Calculated properties

When RuMoSe2Te2 (P2/m, no. 10) (at 4 GPa) is calculated with PBE, the density of states within about 0.2 eV of the Fermi energy is 0.416 states/eV per atom.
When PtCo5Ti4 (P4/mmm, no. 123) (+3% biaxial strain in the (001) plane, other dimensions held) is calculated with PBEsol, the density of states within about 0.2 eV of the Fermi energy is 1.021 states/eV per atom.
We ran revPBE on merenskyite (PdTe2) (at 2 GPa) and found that its density of states within about 0.2 eV of the Fermi energy is 0.486 states/eV per atom and its mean magnitude of the group velocity on the Fermi surface is 6.680 10⁵ m/s.
When CuZn2O3 (P3m1) is calculated with PBE, the density of states within about 0.2 eV of the Fermi energy is 0.533 states/eV per atom.
We ran PBEsol on VCaSrO4 (I4mm, no. 107) (+4.5% shear strain between [110] and [001]) and found that its density of states within about 0.2 eV of the Fermi energy is 0.301 states/eV per atom, its spin polarization near EF is 81.54 % and its highest spin moment of any atom is 0.713 μB.
We ran LDA on ReNbS2Te2 (P-6m2, no. 187) (at 4 GPa) and found that its density of states within about 0.2 eV of the Fermi energy is 0.959 states/eV per atom.
When Al2V (I4/mmm, no. 139) is calculated with PBEsol (remark: not the ground state), the density of states within about 0.2 eV of the Fermi energy is 0.960 states/eV per atom, the mean magnitude of the group velocity on the Fermi surface is 2.719 10⁵ m/s, the spin polarization near EF is 24.05 % and the highest spin moment of any atom is 0.483 μB.
When Ti3HfSi3Ge (Pm, no. 6) (+2% uniaxial strain along [001]) is calculated with rev-vdW-DF2, the density of states within about 0.2 eV of the Fermi energy is 0.331 states/eV per atom.
When MoWN2 (P-3m1, no. 164) (+2.25% shear strain between [0001] and [1-100]) is calculated with PBEsol, the density of states within about 0.2 eV of the Fermi energy is 0.455 states/eV per atom and the mean magnitude of the group velocity on the Fermi surface is 7.162 10⁵ m/s.
When TiFeLaSrO6 (F-43m, no. 216) (-0.75% uniaxial strain along [111]) is calculated with LAK, the density of states within about 0.2 eV of the Fermi energy is 0.539 states/eV per atom, the spin polarization near EF is -35.83 % and the highest spin moment of any atom is 2.269 μB.
When NiFeB2 (Imma, no. 74) (+4.5% biaxial strain in the (001) plane, other dimensions held) is calculated with LDA, the density of states within about 0.2 eV of the Fermi energy is 0.540 states/eV per atom, the spin polarization near EF is -46.28 % and the highest spin moment of any atom is 0.801 μB.
We ran WC on Ni3Pd3GeSi2 (P-6, no. 174) (-1% biaxial strain in the (0001) plane) and found that its density of states within about 0.2 eV of the Fermi energy is 0.263 states/eV per atom, its energy difference ΔE with respect to the unstrained lattice is 1.455 meV per atom and its average of the two in-plane principal stresses (tension taken as positive) is -1.639 GPa.
When TaGeSi (Cm, no. 8) (on the lattice of WGeSi) is calculated with LDA, the density of states within about 0.2 eV of the Fermi energy is 0.245 states/eV per atom.
When Ga2Hg3Pt3 (Pmm2, no. 25) is calculated with LAK, the density of states within about 0.2 eV of the Fermi energy is 0.306 states/eV per atom.
When Cd2BiPTe6 (P31m) is calculated with LDA, the density of states within about 0.2 eV of the Fermi energy is 0.474 states/eV per atom.
In experiments on FePt3 (Pm-3m), the ordered moment is 3.3 μB (for Fe). When L12 FePt3 is calculated with SCAN (remark: not the ground state), the density of states within about 0.2 eV of the Fermi energy is 0.808 states/eV per atom, the mean magnitude of the group velocity on the Fermi surface is 4.039 10⁵ m/s, the spin polarization near EF is -14.45 % and the highest spin moment of any atom is 3.591 μB.
When SnCo2Au (P-6m2, no. 187) is calculated with PW91, the density of states within about 0.2 eV of the Fermi energy is 1.185 states/eV per atom, the mean magnitude of the group velocity on the Fermi surface is 2.441 10⁵ m/s, the spin polarization near EF is -65.13 % and the highest spin moment of any atom is 1.335 μB.
When Sn8CuAu (C222, no. 21) is calculated with PBE, the density of states within about 0.2 eV of the Fermi energy is 0.447 states/eV per atom.
We ran PBE on NiZrGe2 (Pmn21, no. 31) and found that its density of states within about 0.2 eV of the Fermi energy is 0.435 states/eV per atom.
We ran PBE on Al4CuRu (I422, no. 97) and found that its density of states within about 0.2 eV of the Fermi energy is 0.512 states/eV per atom.
When NbTa3C3Si (Immm, no. 71) is calculated with r²SCAN, the density of states within about 0.2 eV of the Fermi energy is 0.414 states/eV per atom.
When BiSc2InN4 (P4/mmm) (-1% biaxial strain in the (001) plane) is calculated with LDA, the density of states within about 0.2 eV of the Fermi energy is 0.123 states/eV per atom.
We ran PBE+SOC on ZrCu (P4/nmm) (on the lattice of ZrAg) and found that its density of states within about 0.2 eV of the Fermi energy is 0.662 states/eV per atom and its mean magnitude of the group velocity on the Fermi surface is 4.176 10⁵ m/s.
We ran revTPSS on NiFe3P4 (Pm, no. 6) and found that its density of states within about 0.2 eV of the Fermi energy is 0.336 states/eV per atom.